Computed values

We ran HSE06 on a Si atom (bonded to 1 O at 1.65 Å and 3 Si at 2.32 to 2.39 Å; 1.7 Å from the defect's centre; 1.2 Å into the Si from the interface) at an O vacancy with added H (charge 0; spin moment 1 μB; 1.1 Å into the Si from the interface) in a stack of SiO2-covered Si(001) (model #2) (remark: one small model of the interface; the passivant doesn't stay bonded at the defect) and found that its IAO atomic charge of silicon in the electronic ground state is 0.55 e.